First-principles data

crystal, space group, case, theory, remark, result
Bi2Pd4Se7, C2/m, no spin, r2SCAN+rVV10, -, E_f -0.25 eV atom⁻¹
Ba2AgSb, Fm-3m, -, hybrid DFT (HSE06), -, calculated electronic band gap 0.48 eV
Cr3NiGe4, #146, "double counting: fixed, bands: r2scan, kelvin: 600", "r2SCAN+DMFT at 600 K with a fixed double counting, paramagnetic", -, paramagnetic DMFT band gap 0.0 eV; largest long-lived local moment of the paramagnet along a single axis from dynamical mean-field theory 1.17 μB; maximum DMFT instantaneous local moment √⟨m_z²⟩ 2.34 μB
BiIrO3, #9, -, r2SCAN+rVV10, -, ρ 10.88 g/cm3; decomposition energy (negative if stable) 100 meV per atom; crystal binding energy relative to isolated atoms 4.77 eV atom⁻¹; Fermi-level density of states 0.31 per eV per atom
Ba2SrWO6, #148, -, hybrid DFT (HSE06), -, E_f -2.78 eV atom⁻¹
(310)-oriented beryllium chromite surface, #227, -, DFT (r2SCAN), may be polar, surface energy 1.99 J m⁻²
C11b FeAl2, -, "double counting: fixed, bands: r2scan, kelvin: 600", "r2SCAN+DMFT at 600 K with a fixed double counting, paramagnetic", -, paramagnetic DMFT band gap 0.0 eV; largest long-lived local moment of the paramagnet along a single axis from dynamical mean-field theory 0.03 μB; maximum DMFT instantaneous local moment √⟨m_z²⟩ 1.54 μB
Al3CO2, #150, -, r2SCAN+rVV10, -, magnetic moment per atom 0.00 Bohr magnetons per atom
Ca38Mn7Bi15N15, #123, -, r2SCAN+rVV10, -, E_f -1.14 eV atom⁻¹
ZrRuF8, #66, -, r2SCAN+rVV10, -, largest local moment 1.06 μB; magnetization 0.00 T; FM stabilisation energy against the most favourable competing order -1 meV per magnetic atom
ZrFe5Ge, #31, -, DFT (r2SCAN), -, E_f -0.08 eV atom⁻¹
Cu2TiS3, #9, spin polarisation off, r2SCAN+rVV10, -, volume 18.4 Å³ per atom